First-principles data

B3LYP-D4/C-PCM with 12 explicit outer waters run on [Hg(CH2N5)2(H2O)3] dissolved in water, square pyramidal, singlet, ligand bound by 2 ring N; ligand, in any protonation state: 5-aminotetrazolate finished: average Hg–N(ring) bond length = 2.075 angstrom, mean Hg–O(aqua) distance = 2.720 angstrom, no. of H-bonds donated to outer H₂O = 4, hydrogen-bond number NHB (donor: outer waters, acceptor: solute) = 8